- Sr<sub>2</sub>MnO<sub>4</sub> (I4/mmm, tetragonal): r2SCAN+U net magnetic moment μ 0.0 μB/atom
- PtAu<sub>2</sub>O<sub>5</sub> (P2/m, monoclinic): r2SCAN (remark: the magnetic order is undecided) net magnetic moment μ 0.1 μB/atom
- BaTi<sub>2</sub>Bi<sub>2</sub>(103) slab (I4/mmm, tetragonal): r2SCAN surface energy per unit area 0.6 J/m²
- CsCrAs (P4/nmm, tetragonal): r2SCAN theoretical band gap 0.0 eV
- Ca<sub>2</sub>ScS<sub>3</sub> (P-3m1, trigonal), compare: mixture: BEEF-vdW against the same mixture relaxed again BEEF-vdW decomposition energy ΔE<sub>d</sub> (compound minus competing-phase mixture) 48 meV atom⁻¹
- Sn4As2Se (Cmcm): r2SCAN+rVV10 atomic volume 26 Å³/atom
- Hf<sub>2</sub>Mn<sub>3</sub>Al (P6<sub>3</sub>/mmc, hexagonal): PBEsol crystal density 10.73 g/cc, E<sub>compound</sub> − E<sub>competing</sub> phases -23 meV atom⁻¹, D(E<sub>F</sub>) 0.71 per eV per atom
- Sr<sub>2</sub>NbMoO<sub>6</sub> (P4/mcc, tetragonal): r2SCAN formation enthalpy -2.9 eV per atom